DFT results

Formula  Symmetry  Theory  Energy of formation [eV per atom]
VAlGe  P3_212  DFT-r2SCAN  -0.2
C7H14ClN10NdO6  P-1  r2SCAN+rVV10  -0.6
ScHfCoRh  F-43m  DFT-r2SCAN  -0.7
Au5Zn  C2/m  DFT-r2SCAN  -0.1